DFT results

At the DFT-r2SCAN level, the (010) face of Ba3NF3 in P21/m (d_slab = 10.0 Å) shows an ionization potential of 2.13 eV. According to DFT-r2SCAN, Ca2Cu3ZnGe4 in P-4m2 has a lattice constant a of 4.110 Å and a lattice constant c of 10.42 Å. At the DFT-PBEsol level, an Ir-for-Ru substitution in Na4RuH6 in R-3c (site fraction 1/4) shows a substitution energy of 0.13 eV. At the DFT-r2SCAN level, a Sb-for-Sn substitution in K2PbSn2Se4 in C2/m (site fraction 1/12) shows a lattice constant a of 17.67 Å, a lattice constant b of 4.236 Å, a lattice constant c of 8.601 Å, a mean distance from the doped site to its 3 nearest neighbours of 2.730 Å and a change in volume per atom of 0.552 %. At the DFT-r2SCAN level, Ga substituting for Os in Rb2OsF2Br4 in C2/m (1 in 4) shows a lattice constant a of 12.06 Å, a lattice constant b of 7.418 Å, a lattice constant c of 7.374 Å, a mean distance from the doped site to its 2 nearest neighbours of 1.844 Å and a change in volume per atom of -0.247 %. According to r2SCAN+SOC, the (110) face of TaPd in P4/mmm (d_slab = 11.8 Å) has a work function of 4.29 eV. According to DFT-r2SCAN, LaIrRhO6 in P312 (remark: not the ground state) has a volume of 13.5 Å³ per atom. According to DFT-r2SCAN, the (100) face of TaCo2Ni in I-4m2 (d_slab = 5.4 Å) has a density of states within about 0.2 eV of the Fermi level of 0.932 states/eV per atom, a spin polarisation near the Fermi level of -20.68 % and a largest spin moment on one atom of 1.950 μB.